Relaxed structures from a DFT study of Ti on W's site at the 1/2⟨111⟩ edge dislocation in W (Im-3m)

They can include metastable forms and reference structures, such as a clean host or a free molecule. Learned potentials proposed many of the starting structures, and made any amorphous part.

The defect in the dipole's cell (TiW608), relaxed in PBEsol with the first 428 atoms held:
609
Lattice="39.8148 0 0 0.4843 31.2347 -2.5757 0 0 7.7272" pbc="T T T"
W 0.711 15.689 -1.291
W 3.355 15.82 -1.294
W 6.01 15.929 -1.294
W 14.012 15.882 -1.284
W 8.679 15.984 -1.291
W 11.351 15.967 -1.287
W 27.293 19.743 -1.307
W 29.903 19.706 -1.28
W 32.508 19.807 -1.268
W 24.691 19.888 -1.308
W 22.074 20.048 -1.298
W 35.114 19.969 -1.275
W 37.748 20.111 -1.284
W 0.592 20.234 -1.29
W 19.429 20.182 -1.291
W 3.272 20.339 -1.292
W 16.762 20.297 -1.286
W 5.967 20.417 -1.292
W 11.377 20.444 -1.288
W 14.076 20.389 -1.286
W 8.672 20.455 -1.29
W 28.317 24.322 -1.302
W 25.301 24.433 -1.316
W 34.634 24.493 -1.264
W 22.467 24.559 -1.307
W 37.432 24.606 -1.277
W 0.388 24.712 -1.285
W 19.688 24.675 -1.297
W 3.152 24.807 -1.289
W 16.925 24.777 -1.291
W 5.909 24.88 -1.291
W 8.663 24.918 -1.29
W 11.415 24.911 -1.289
W 14.168 24.861 -1.289
W 28.538 28.661 -1.29
W 31.413 28.692 -1.287
W 25.661 28.755 -1.287
W 34.294 28.822 -1.287
W 22.781 28.905 -1.29
W 19.92 29.047 -1.291
W 37.164 28.962 -1.287
W 40.011 29.091 -1.287
W 3.028 29.21 -1.289
W 17.08 29.177 -1.29
W 5.849 29.31 -1.29
W 14.257 29.289 -1.29
W 8.653 29.368 -1.291
W 11.45 29.361 -1.29
W 31.744 24.36 -1.244
W 5.374 9.097 -0.057
W 7.901 9.272 -0.063
W 26.541 22.045 -0.076
W 0.574 0.068 -0.001
W 17.627 0.074 -0.002
W 3.426 0.197 -0.001
W 14.772 0.211 -0.003
W 6.273 0.311 -0.003
W 11.928 0.324 0
W 9.102 0.365 -0.002
W 34.573 4.195 0
W 37.372 4.295 -0.003
W 0.37 4.408 -0.006
W 3.21 4.536 -0.01
W 6.105 4.687 -0.01
W 12.079 4.715 -0.001
W 9.093 4.819 0
W 37.193 8.722 -0.002
W 39.901 8.827 -0.008
W 2.76 8.949 -0.023
W 10.375 9.293 0.041
W 37.052 13.234 0.002
W 39.701 13.363 0
W 2.523 13.502 -0.004
W 5.157 13.643 -0.005
W 7.801 13.742 -0.004
W 13.098 13.666 0.002
W 10.452 13.753 0
W 31.679 17.526 0.002
W 34.318 17.644 0.003
W 36.952 17.787 0.001
W 18.472 17.949 0.001
W 39.592 17.923 -0.003
W 2.43 18.047 -0.005
W 5.097 18.148 -0.005
W 15.82 18.071 0.002
W 7.779 18.21 -0.003
W 10.468 18.217 0
W 13.151 18.166 0.002
W 29.042 21.943 -0.008
W 23.981 22.227 -0.038
W 34.084 22.199 0.041
W 36.724 22.337 0.015
W 21.334 22.366 -0.014
W 18.644 22.481 -0.005
W 39.41 22.452 0.003
W 2.308 22.552 -0.002
W 5.031 22.632 -0.004
W 15.933 22.578 -0.001
W 7.758 22.681 -0.003
W 10.486 22.687 -0.001
W 13.212 22.651 0
W 27.516 26.477 0.012
W 30.499 26.459 -0.01
W 24.566 26.638 -0.007
W 33.462 26.607 0.008
W 21.699 26.785 -0.009
W 36.336 26.751 0.008
W 18.875 26.91 -0.005
W 39.164 26.873 0.003
W 2.158 26.983 0
W 16.072 27.02 -0.002
W 4.952 27.076 -0.002
W 7.733 27.134 -0.003
W 10.508 27.145 -0.002
W 13.285 27.104 -0.001
W 33.269 30.965 0
W 36.119 31.087 -0.002
W 38.972 31.217 -0.001
W 12.895 9.13 0.063
W 31.534 22.019 0.076
W 7.845 6.914 1.249
W 33.685 1.962 1.288
W 36.509 2.071 1.286
W 39.346 2.193 1.285
W 2.385 2.325 1.284
W 13.895 2.44 1.286
W 5.261 2.468 1.286
W 8.141 2.579 1.282
W 11.014 2.568 1.288
W 36.365 6.465 1.286
W 39.13 6.564 1.281
W 2.091 6.674 1.271
W 4.908 6.789 1.259
W 11.331 6.902 1.325
W 36.219 10.936 1.29
W 38.894 11.047 1.287
W 1.731 11.175 1.279
W 4.355 11.326 1.27
W 6.958 11.479 1.267
W 9.565 11.543 1.288
W 12.173 11.461 1.306
W 33.473 15.345 1.292
W 36.124 15.464 1.291
W 38.766 15.598 1.287
W 1.592 15.734 1.284
W 14.896 15.844 1.292
W 4.239 15.86 1.281
W 12.24 15.945 1.29
W 6.899 15.955 1.283
W 9.57 15.986 1.287
W 28.16 19.714 1.275
W 30.771 19.728 1.302
W 25.556 19.831 1.266
W 33.374 19.86 1.307
W 22.949 19.998 1.275
W 35.988 20.02 1.298
W 20.313 20.139 1.283
W 38.631 20.154 1.289
W 1.483 20.271 1.284
W 17.653 20.261 1.288
W 4.169 20.369 1.283
W 6.868 20.435 1.285
W 12.278 20.431 1.289
W 14.973 20.361 1.29
W 9.574 20.457 1.287
W 29.625 24.324 1.299
W 26.275 24.381 1.25
W 32.724 24.407 1.321
W 23.402 24.52 1.266
W 35.573 24.531 1.308
W 20.612 24.637 1.277
W 38.357 24.643 1.295
W 1.309 24.746 1.289
W 17.845 24.745 1.283
W 4.072 24.835 1.286
W 15.086 24.836 1.286
W 6.828 24.898 1.285
W 9.58 24.921 1.286
W 12.332 24.899 1.287
W 26.622 28.713 1.289
W 29.496 28.659 1.29
W 32.372 28.73 1.287
W 23.739 28.855 1.287
W 35.253 28.87 1.289
W 20.871 29.001 1.285
W 38.115 29.006 1.289
W 1.141 29.131 1.288
W 18.025 29.135 1.285
W 3.97 29.246 1.286
W 6.786 29.336 1.285
W 12.383 29.343 1.285
W 15.196 29.255 1.286
W 9.586 29.374 1.285
W 3.644 8.994 2.544
W 6.228 9.16 2.504
W 8.746 9.3 2.54
W 27.375 21.99 2.507
W 24.843 22.174 2.525
W 1.525 0.112 2.575
W 4.377 0.238 2.574
W 15.724 0.166 2.573
W 7.218 0.338 2.571
W 12.874 0.291 2.574
W 10.042 0.362 2.574
W 35.505 4.226 2.575
W 38.308 4.331 2.572
W 1.313 4.449 2.568
W 4.167 4.583 2.566
W 7.089 4.737 2.574
W 13.058 4.661 2.581
W 10.076 4.81 2.566
W 38.098 8.755 2.572
W 0.982 8.865 2.564
W 11.222 9.255 2.642
W 35.28 13.158 2.579
W 37.936 13.276 2.577
W 0.766 13.408 2.574
W 3.401 13.55 2.571
W 13.976 13.623 2.578
W 6.037 13.683 2.571
W 11.336 13.732 2.577
W 8.685 13.758 2.573
W 32.56 17.559 2.578
W 35.196 17.692 2.578
W 37.831 17.834 2.575
W 0.66 17.966 2.572
W 16.705 18.033 2.577
W 3.317 18.084 2.57
W 14.043 18.138 2.578
W 5.99 18.174 2.571
W 8.675 18.219 2.573
W 11.364 18.205 2.576
W 29.852 21.943 2.608
W 32.369 22.081 2.645
W 34.953 22.248 2.605
W 22.222 22.323 2.556
W 19.544 22.444 2.569
W 37.614 22.377 2.585
W 0.498 22.487 2.577
W 16.838 22.548 2.574
W 3.215 22.581 2.572
W 14.12 22.63 2.576
W 5.939 22.653 2.572
W 8.667 22.688 2.573
W 11.395 22.68 2.575
W 28.518 26.434 2.583
W 31.505 26.505 2.575
W 25.536 26.583 2.568
W 22.649 26.739 2.566
W 34.427 26.659 2.583
W 37.282 26.793 2.581
W 19.814 26.871 2.57
W 40.102 26.911 2.577
W 3.09 27.016 2.574
W 17.005 26.986 2.572
W 5.88 27.1 2.573
W 8.658 27.144 2.573
W 11.433 27.137 2.574
W 14.212 27.08 2.574
W 31.377 30.904 2.578
W 34.218 31.004 2.575
W 37.07 31.13 2.574
W 3.022 6.712 3.841
W 5.87 6.835 3.829
W 5.223 11.382 3.842
W 7.826 11.514 3.846
W 26.424 19.783 3.842
W 23.821 19.945 3.847
W 27.263 24.342 3.824
W 24.346 24.479 3.839
W 21.538 24.598 3.849
W 34.625 1.996 3.863
W 37.454 2.111 3.861
W 0.48 2.236 3.86
W 3.342 2.372 3.86
W 14.856 2.39 3.862
W 6.223 2.512 3.862
W 11.973 2.532 3.86
W 9.099 2.584 3.859
W 37.286 6.497 3.86
W 0.238 6.599 3.854
W 8.96 6.919 3.85
W 12.319 6.864 3.899
W 37.113 10.971 3.865
W 39.78 11.088 3.86
W 2.609 11.222 3.852
W 13.041 11.413 3.883
W 10.437 11.53 3.874
W 34.358 15.382 3.868
W 37.005 15.508 3.865
W 39.646 15.643 3.862
W 2.473 15.778 3.858
W 15.778 15.802 3.867
W 5.124 15.897 3.857
W 13.127 15.916 3.867
W 7.788 15.974 3.86
W 10.46 15.981 3.864
W 29.031 19.7 3.86
W 31.639 19.763 3.882
W 34.242 19.916 3.879
W 21.195 20.095 3.856
W 36.866 20.067 3.87
W 18.542 20.222 3.863
W 39.518 20.195 3.863
W 2.377 20.306 3.859
W 15.868 20.331 3.865
W 5.068 20.395 3.859
W 7.77 20.447 3.861
W 13.178 20.412 3.865
W 10.476 20.453 3.863
W 30.748 24.329 3.899
W 33.686 24.453 3.89
W 36.505 24.568 3.879
W 18.767 24.71 3.857
W 39.28 24.678 3.868
W 2.231 24.778 3.863
W 16.005 24.808 3.861
W 4.99 24.859 3.861
W 7.746 24.911 3.861
W 10.498 24.919 3.862
W 13.25 24.882 3.862
W 27.58 28.676 3.862
W 30.454 28.664 3.868
W 24.7 28.804 3.863
W 33.333 28.774 3.864
W 36.209 28.917 3.865
W 21.824 28.954 3.861
W 39.063 29.049 3.864
W 18.971 29.092 3.86
W 2.086 29.171 3.863
W 16.137 29.217 3.861
W 4.91 29.28 3.861
W 13.319 29.319 3.861
W 7.72 29.356 3.861
W 10.518 29.371 3.861
W 16.676 0.12 5.149
W 5.325 0.277 5.149
W 13.822 0.253 5.149
W 8.161 0.356 5.148
W 36.438 4.259 5.149
W 39.246 4.369 5.146
W 2.259 4.491 5.142
W 5.133 4.634 5.141
W 11.078 4.768 5.137
W 39.001 8.79 5.146
W 1.873 8.905 5.135
W 4.513 9.043 5.108
W 7.064 9.223 5.073
W 1.645 13.455 5.149
W 4.278 13.598 5.146
W 6.918 13.717 5.147
W 38.711 17.879 5.149
W 1.544 18.008 5.147
W 4.206 18.118 5.146
W 6.884 18.195 5.147
W 28.222 21.951 5.107
W 25.703 22.115 5.086
W 23.107 22.277 5.124
W 20.442 22.406 5.141
W 17.742 22.515 5.148
W 4.122 22.608 5.147
W 6.848 22.669 5.148
W 29.501 26.424 5.149
W 23.604 26.691 5.143
W 20.755 26.829 5.144
W 17.939 26.949 5.147
W 6.806 27.119 5.148
W 9.583 27.148 5.149
W 15.141 27.052 5.149
W 39.438 0.025 5.15
W 2.475 0.155 5.151
W 10.984 0.347 5.151
W 14.028 4.606 5.156
W 8.095 4.783 5.159
W 36.287 8.69 5.151
W 12.057 9.2 5.225
W 9.556 9.3 5.156
W 36.167 13.195 5.154
W 38.819 13.319 5.152
W 12.218 13.703 5.154
W 9.568 13.762 5.15
W 33.439 17.599 5.154
W 36.074 17.739 5.153
W 17.589 17.992 5.153
W 14.932 18.106 5.154
W 9.572 18.221 5.15
W 12.259 18.189 5.153
W 30.696 21.97 5.212
W 33.223 22.145 5.207
W 35.836 22.293 5.172
W 38.511 22.415 5.157
W 1.403 22.52 5.151
W 15.027 22.606 5.151
W 9.577 22.69 5.15
W 12.304 22.668 5.151
W 26.515 26.529 5.15
W 32.489 26.555 5.159
W 35.384 26.706 5.16
W 38.225 26.834 5.155
W 1.223 26.947 5.152
W 4.022 27.047 5.15
W 12.358 27.123 5.15
W 32.322 30.931 5.152
W 35.168 31.045 5.15
W 38.021 31.173 5.15
W 35.567 2.032 6.438
W 38.399 2.151 6.436
W 1.431 2.28 6.436
W 4.301 2.42 6.437
W 12.933 2.49 6.436
W 7.182 2.55 6.436
W 10.057 2.582 6.439
W 35.444 6.435 6.438
W 38.208 6.53 6.435
W 1.163 6.636 6.426
W 3.961 6.749 6.413
W 6.849 6.882 6.393
W 35.324 10.903 6.442
W 38.005 11.008 6.439
W 0.849 11.131 6.433
W 3.483 11.273 6.424
W 6.089 11.435 6.417
W 8.694 11.537 6.429
W 35.241 15.422 6.443
W 37.886 15.553 6.44
W 13.293 6.811 6.466
W 10.273 6.922 6.451
W 11.304 11.501 6.455
W 16.659 15.758 -1.285
W 26.235 4.127 0.002
W 29.011 4.096 0.001
W 31.788 4.124 0.001
W 23.452 4.193 -0.002
W 20.657 4.295 0
W 17.84 4.414 0.005
W 14.992 4.554 0.006
W 23.566 8.638 -0.004
W 26.285 8.576 -0.002
W 29.017 8.553 -0.005
W 31.745 8.574 0.001
W 34.474 8.634 0.001
W 20.855 8.728 0.004
W 18.157 8.838 0.01
W 15.491 8.967 0.026
W 26.335 13.049 0
W 29.023 13.021 0.001
W 31.712 13.047 0.002
W 23.662 13.137 -0.006
W 34.39 13.124 0.003
W 21.007 13.252 -0.006
W 18.364 13.384 -0.002
W 15.732 13.527 0.002
W 26.379 17.539 -0.004
W 29.028 17.482 -0.001
W 23.743 17.668 -0.005
W 21.111 17.813 -0.002
W 27.611 30.897 -0.001
W 30.434 30.887 0.002
W 24.773 30.992 0.001
W 21.92 31.124 0
W 25.276 1.928 1.288
W 28.076 1.874 1.288
W 30.875 1.887 1.288
W 22.458 2.028 1.288
W 19.623 2.152 1.289
W 16.771 2.29 1.288
W 28.097 6.326 1.286
W 30.848 6.333 1.288
W 22.596 6.442 1.293
W 25.348 6.359 1.284
W 33.605 6.383 1.288
W 19.828 6.531 1.292
W 17.06 6.646 1.302
W 14.248 6.764 1.31
W 25.418 10.833 1.281
W 28.118 10.788 1.284
W 30.824 10.795 1.288
W 33.527 10.847 1.29
W 22.732 10.907 1.288
W 20.055 11.024 1.287
W 17.403 11.148 1.294
W 14.776 11.3 1.302
W 25.469 15.326 1.283
W 28.135 15.26 1.285
W 30.808 15.269 1.289
W 22.818 15.442 1.282
W 20.177 15.577 1.286
W 17.539 15.713 1.29
W 18.58 0.028 2.574
W 27.164 4.106 2.578
W 29.936 4.099 2.576
W 32.715 4.143 2.576
W 24.384 4.165 2.575
W 21.59 4.258 2.575
W 18.782 4.373 2.579
W 15.946 4.505 2.583
Ti 24.476 8.613 2.572
W 27.204 8.564 2.573
W 29.92 8.555 2.574
W 32.656 8.59 2.576
W 21.756 8.696 2.577
W 35.38 8.661 2.577
W 19.06 8.799 2.583
W 16.376 8.921 2.594
W 13.755 9.07 2.625
W 27.232 13.038 2.575
W 29.92 13.024 2.576
W 24.553 13.105 2.571
W 32.606 13.068 2.578
W 21.89 13.213 2.569
W 19.244 13.338 2.573
W 16.608 13.478 2.577
W 27.261 17.511 2.572
W 29.912 17.484 2.576
W 24.62 17.62 2.571
W 21.989 17.765 2.573
W 19.353 17.904 2.576
W 28.553 30.881 2.577
W 25.72 30.953 2.575
W 22.872 31.079 2.577
W 20.016 31.216 2.575
W 26.212 1.901 3.865
W 29.01 1.869 3.864
W 31.809 1.906 3.864
W 23.4 1.992 3.864
W 20.572 2.111 3.864
W 17.724 2.243 3.864
W 29.016 6.32 3.864
W 31.766 6.346 3.863
W 23.509 6.406 3.867
W 26.26 6.351 3.859
W 34.524 6.407 3.863
W 20.752 6.5 3.869
W 17.986 6.607 3.873
W 15.193 6.724 3.884
W 26.312 10.807 3.857
W 29.021 10.789 3.863
W 31.726 10.807 3.864
W 23.623 10.885 3.863
W 34.427 10.874 3.866
W 20.945 10.982 3.863
W 18.285 11.104 3.867
W 15.649 11.246 3.875
W 26.357 15.298 3.86
W 29.027 15.257 3.862
W 31.698 15.288 3.866
W 23.701 15.399 3.858
W 21.058 15.529 3.86
W 18.419 15.668 3.864
W 22.526 4.23 5.149
W 28.109 8.556 5.148
W 25.447 13.077 5.15
W 22.779 13.167 5.144
W 20.126 13.294 5.148
W 28.144 17.49 5.149
W 25.499 17.578 5.147
W 22.866 17.715 5.147
W 25.313 4.14 5.153
W 28.087 4.098 5.153
W 30.863 4.108 5.152
W 33.643 4.167 5.151
W 19.721 4.334 5.154
W 16.896 4.459 5.158
W 25.387 8.592 5.151
W 30.836 8.562 5.15
W 33.564 8.611 5.153
W 22.671 8.666 5.15
W 19.954 8.763 5.159
W 17.265 8.878 5.164
W 14.616 9.017 5.188
W 28.127 13.027 5.152
W 30.817 13.033 5.153
W 33.499 13.093 5.154
W 17.486 13.43 5.151
W 14.855 13.576 5.154
W 30.796 17.5 5.153
W 20.232 17.86 5.151
W 26.666 30.921 5.15
W 29.494 30.877 5.152
W 23.823 31.033 5.153
W 20.968 31.17 5.151
W 27.145 1.883 6.44
W 29.942 1.875 6.44
W 32.746 1.932 6.44
W 24.338 1.959 6.44
W 21.515 2.067 6.439
W 18.675 2.197 6.44
W 15.814 2.339 6.439
W 27.183 6.332 6.436
W 29.932 6.325 6.439
W 24.429 6.383 6.44
W 32.686 6.363 6.44
W 21.669 6.466 6.444
W 18.908 6.569 6.447
W 27.22 10.799 6.434
W 29.923 10.788 6.438
W 32.628 10.825 6.441
W 21.833 10.948 6.439
W 24.52 10.854 6.436
W 19.168 11.062 6.441
W 16.524 11.195 6.448
W 27.246 15.277 6.437
W 29.917 15.259 6.441
W 32.586 15.313 6.443
W 24.584 15.358 6.434
W 21.937 15.486 6.434
W 19.298 15.622 6.438
W 16.129 6.685 6.457
W 13.907 11.356 6.458
